Computed values

compound  space group  functional  energy separation between the two highest valence bands [eV]
NaIn₂SbO₆  R3, no. 146  r2SCAN  0.04
K3B5O8(OH)2  Fdd2  r2SCAN  0.00